{"formula": "AlZn7Ba2", "sg": "P-4m2, no. 115", "xc": "HSE06 hybrid DFT", "N(E) within ~0.2 eV of EF [states/eV per atom]": 0.582}
{"formula": "BiCoY6Sb", "sg": "P-6, no. 174", "case": "+3% biaxial strain in the (10-10) plane", "xc": "SCAN", "remark": "doubtful: the average over energy may be far from the value at the Fermi level itself, and can even change the other way", "N(E) within ~0.2 eV of EF [states/eV per atom]": 1.216}